r2SCAN+rVV10//rev-vdW-DF2 predicts that SiH₂Cl₂(ads) on TiSi₂(111) (C54 phase, Si-terminated, precovered with CH₃ at 10.3 × 10¹⁴ cm⁻²) (supercell area of 1.36 nm²) (remark: the same calculation in rev-vdW-DF2 missed its lab check on clean surfaces; the surface itself rearranges; the layer rearranges into a lower form than its reference; an adsorbed state may be short-lived; the layer has a lower arrangement that the search missed; may include a further rebuilding of the surface; it binds differently on the clean surface) has an E_ads − E_ads(clean surface), positive if weaker of 0.18 eV.
r²SCAN predicts that an O atom (bonded to 1 In and 3 Zn; 3.29 Å from the defect) at an O vacancy (charge 0; the missing O was bonded to 1 In and 2 Zn; nearest metals Zn at 1.6 Å, Zn at 1.7 Å, In at 1.8 Å, Zn at 2.8 Å and In at 3.0 Å) in amorphous In-Ga-Zn-O (In:Ga:Zn = 1:1:4) (remark: not checked against measurements; a learned potential made the glass; with the core hole its sign may differ) has a ΔE_B(O 1s, initial state) with respect to the pristine-film O average of 0.18 eV and an O 1s binding energy shift in the initial-state approximation, relative to the same atom without the defect of -0.07 eV.
rev-vdW-DF2//r2SCAN+rVV10 predicts that a rearranged form of hydroxylated hexagonal La2O3(0001), with OH, after replacing 7.5 OH per nm² by Br (1.20 nm² cell) (remark: a rebuilt layer, which a real surface needn't reach) has a change in vacuum level on surface modification, aligned to the potential in the slab interior of 1.97 eV.
r2SCAN-D4//ωB97X-D3(BJ) predicts that the reactant-side complex (gas-phase protolysis, Sn(CH₃)₃F + HF → Sn(CH₃)₂F₂ + CH₄) (in the singlet electronic state) (remark: not checked against measurements) has a H_rel (298 K, separated reactants as zero) of -45.7 kJ/mol.
transition-state theory with Eckart tunneling on ωB97M-V//ωB97X-D3(BJ) gives the gas-phase reaction MoH2Cp2 + HOSiH2OSiH2OH → MoH(OSiH2OSiH2OH)Cp2 + H2 (path: direct proton transfer from the second OH; second reactant: a molecular model of a pair of neighbouring silanols; surface modeled: silica) (remark: not checked against measurements) a log10 rate constant (cm3 molecule-1 s-1, 100 °C, high-P limit) of -38.3, a log10 rate constant (cm3 molecule-1 s-1, 200 °C, high-P limit) of -33.7, a log10 rate constant (cm3 molecule-1 s-1, 300 °C, high-P limit) of -30.6 and a log10 rate constant (cm3 molecule-1 s-1, 400 °C, high-P limit) of -28.5.
PBEsol on HSE06 geometries gives Hf on Al's site next to interstitial N in wurtzite AlN [P63mc] (charge +1, spin 1/2, about C1 symmetry, nucleus: Al with 4 N at 1.86 to 1.93 Å, 2.35 Å from the atom with the most spin) (remark: the isotropic part lacks core polarization) an isotropic hyperfine parameter a for ²⁷Al of 28.4 MHz and a ²⁷Al anisotropic hyperfine constant b (A∥ = a + 2b) of 4.58 MHz.
harmonic transition-state theory on r2SCAN+rVV10//rev-vdW-DF2 predicts that the reaction Mo((CH3)3CN)2(HN(CH3)2)(NH)* → Mo((CH3)3CN)2(NH)* + HN(CH3)2* on Mo/N-terminated β-Mo2N(001) (remark: the same calculation in rev-vdW-DF2 missed its lab check on barriers) has a base-10 logarithm of the forward reaction rate constant in s⁻¹ at 200 °C of 9.3, a base-10 logarithm of the forward reaction rate constant in s⁻¹ at 300 °C of 10.0 and a base-10 logarithm of the forward reaction rate constant in s⁻¹ at 400 °C of 10.4.
r2SCAN on r2SCAN+rVV10 geometries predicts that the reaction La-O + NH3 → La-NH2 + H-O of one molecule with one La-O bond in amorphous-phase La₂Si₂O₇ (attack at the La of one LaO8 unit, on a typical 2.43 Å bond whose leaving O is linked to 1 Si and 2 La at 108° and 157° to it) (remark: barely checked against measurements; a learned potential made the glass; other bonds change too; probably about 0.2 eV too low, to judge by coupled cluster on molecules; the search is unsure in glasses with a metal; a higher saddle may lie on the way) has an E_act with respect to the molecule's most favorable state next to the bond of 0.43 eV.